## Al4 C2 Fe3 Mn1 Y2 [Fmmm, #69]
DFT-PBEsol results
mean distance from Fe to its 2 nearest neighbours: 1.923 Å